Simulation summary

Task: estimate the HSE06 hybrid DFT result for an added Mg atom (bonded to 5 O at 2.10 to 2.22 Å and 1 H at 2.14 Å; 3.7 Å into the bixbyite In2O3 from the interface) at Mg on In's site with added H (charge 0; 3.8 Å into the bixbyite In2O3 from the interface) in a stack of amorphous Al2O3 on the (001) surface of bixbyite In2O3 (remark: one small model of the interface).
Answer: ground-state intrinsic atomic orbital (IAO) charge on the magnesium atom 1.67 e